Computed values

compound, space group, system, theory, result
Al3B3N4Sb2, "P3m1, trigonal", -, rev-vdW-DF2, electronic density of states near the Fermi level (within about 0.4 eV) 0.156 states/eV per atom
stishovite (SiO2), -, at a pressure of 8 GPa, LDA (VWN), hole effective mass (harmonic mean over directions) 1.158 m_0
CrMoNi6, "Pmm2, orthorhombic", -, PET-OMat-S (machine-learned potential), formation energy from the elements -0.1 eV/atom
Cs2LuAgI6, "Fm-3m, cubic", -, HSE06@PBE, computed E_gap 3.2 eV